According to PET-OMat-S+D3(BJ) (machine-learned potential), MgPbZn2Se2S2 (space group Cm) (remark: without LO-TO splitting) has a highest phonon wavenumber at q = 0 (without LO–TO splitting) of 331 1/cm.
At the HSE06 level, Hf2Pt2GaBi (space group Pmm2) (remark: doubtful: it includes the strain energy of another functional's geometry) shows an energy relative to the I-42d ordering of 27.16 meV atom⁻¹.
According to HSE06, CaRu2BPb2 (space group P4/mmm) (on the lattice of CaRu2BGe2) has a calculated band-gap energy of 0.00 eV.
According to HSE06+D3(BJ), C10H10Br6IN2P (space group C2/m) (remark: doubtful: it includes the strain energy of another functional's geometry) has a ΔE_f of -0.15 eV/atom.
At the PBEsol+DMFT level, Mg4CoCu3 (space group P4/mmm) shows a maximum long-time d-shell magnetic moment in the paramagnetic phase of 0.646 Bohr magnetons, a largest instantaneous d-shell magnetic moment of 1.393 Bohr magnetons and a quasiparticle mass renormalization of 1.752.
According to PBEsol, LaSnO2Br (space group Fmm2) has an effective mass of electrons of 0.73 m_e.
According to PBEsol, Pd4Ag2MgZn (space group P4/mmm) has a ΔE_f of -0.38 eV/atom.
At the r2SCAN level, LiVRhTl (space group F-43m) (on the lattice of LiTaRhTl) shows an incompressibility of 105 GPa.
At the HSE06+D3 level, S (space group Cmcm) shows an effective mass of electrons of 0.37 m_e.
According to PET-OMAD-S (machine-learned potential), zinc-blende CdS (+2.25% shear strain between [110] and [001]) has an E_strained − E_unstrained of 0.985 meV atom⁻¹ and a shear stress component of 0.564 GPa.
According to MACE-MPA-0 (machine-learned potential), Cu2InO4 (space group I41/a) has a cell volume per atom of 10.8 Å^3/atom.
According to PBEsol, Mn2SbBi (space group R-3m) (on the lattice of Sc2SbBi) has a single-crystal elastic constant C12 of 17.72 GPa, a single-crystal elastic constant C13 of 21.94 GPa, a single-crystal elastic constant C33 of 46.15 GPa, a single-crystal elastic constant C44 of 21.38 GPa, a largest single-site spin moment (m_max) of 4.114 Bohr magnetons and a ν_VRH of 0.267.